First-principles data

reaction Ru(C6H6)(chd)* + O* → Ru(cyclo[CH2CHCHCHCHCH])(C6H6)* + OH* on Ru(0001), chd: 1,3-cyclohexadiene; r2SCAN+rVV10//rev-vdW-DF2 (remark: this method puts whole depositions too far uphill); ΔE of reaction with adsorbates at infinite separation -2.04 eV